Simulation summary

HSE06 gives CoRhIn2O8 in P-1 a ΔHf of -0.84 eV atom⁻¹.
PBEsol predicts that orthorhombic La₂Ru₂SiGe in No. 74 has a ΔHf of -0.75 eV atom⁻¹.
LDA predicts that cubic MgPt₆Ag in No. 225 has a ΔHf of -0.28 eV atom⁻¹.
optB88-vdW gives monoclinic SnPt₃S₈ in No. 12 a ΔHf of -0.56 eV atom⁻¹.
RPA@r2SCAN predicts that MoPt in Pmma has a ΔHf of -0.37 eV atom⁻¹.
vdW-DF2 predicts that orthorhombic Zr₂Hf₃TiO₂ in No. 44 has a ΔHf of -1.45 eV atom⁻¹.
r²SCAN predicts that rhombohedral SnCd₄Se₂Te₃ in No. 160 has a ΔHf of -0.47 eV atom⁻¹.
r2SCAN+rVV10 predicts that GeSb4Se7 in P-3m1 has a ΔHf of -0.26 eV atom⁻¹.